Computed values

compound; space group; system; method; remark; result; measured
Tl3CO3F; P63/m; In_{Tl} defect, 1-in-12 replacement; DFT (PBEsol); -; "lattice constant a 7.471 Å; lattice constant c 5.984 Å; mean distance from the doped site to its 8 nearest neighbours 2.902 Å; change in volume per atom 0.335 %"; -
MgPt8; I4/mmm; -; rev-vdW-DF2; -; density of states within about 0.2 eV of the Fermi level 0.951 states/eV per atom; -
TaIr2Cu; I4/mmm; -; rev-vdW-DF2; -; calculated band gap 0.00 eV; -
Fe5PtPd3Ni; P4mm; (110)-oriented surface, 5.6 Å slab; HSE03; -; calculated band gap 0.00 eV; -
RhAsS; Pca21; -; hybrid DFT (HSE06); -; "lattice constant a 5.772 Å; lattice constant b 5.782 Å; lattice constant c 5.765 Å; density 7.246 g/cm³; mean distance to the nearest neighbour 2.319 Å; shortest distance between two atoms 2.280 Å"; RhAsS (pyrite-type derivative): density = 7.22 g/cm³ (298 K, X-ray density)
InAu7Ge2; I4/mmm; (100) surface, 4.3 Å film; hybrid DFT (HSE06); -; calculated band gap 0.00 eV; -
La8Al2Ge; C2/m; -; HSEsol; -; calculated band gap 0.00 eV; -
ordered Hf0.75Ti0.25S2; R-3m; 2D sheet, number of layers: 1; HSE06+D3; -; cleavage energy 0.23 J/m2; -
AgCu9; C2/m; (010) surface, 3.6 Å film; HISS; -; work function 4.57 eV; -
trigonal barium disilicide; -; (10-11)-oriented surface, 11.6 Å slab; hybrid DFT (HSE06); -; calculated band gap 0.00 eV; bulk BaSi2 (phase not stated): band gap = 1.3 eV (indirect, approximate)
ordered In0.6Ga0.4As0.3P0.5Sb0.2; Cm; -; SevenNet-l3i5+D3(BJ) (machine-learned potential); -; formation energy -0.16 eV/atom; -
Ta6WMo5; C2/m; Ti_{Mo} defect (site 3 of 3), 1-in-10 replacement; DFT (r2SCAN); -; substitution energy 0.42 eV; -
Cu2GeSe2Te; Imm2; -; DFT (r2SCAN); -; "lattice constant a 4.067 Å; lattice constant b 11.94 Å; lattice constant c 5.732 Å; density 5.791 g/cm³; mean distance to the nearest neighbour 2.425 Å; shortest distance between two atoms 2.388 Å"; -
ZrVS4; Pc; -; PBEsol+DMFT; -; "largest lasting moment of a d shell in the paramagnet 1.090 μB; largest instantaneous moment of a d shell 1.966 μB"; -
Ti2InN; P63/mmc; Pt substituting for Ti, 1 in 16; DFT-LDA; doubtful: it includes the strain energy of another functional's geometry; substitution energy 2.86 eV; -
scandium(III) telluride (Sc2Te3); P21/m; -; DFT (r2SCAN); -; calculated band gap 0.57 eV; -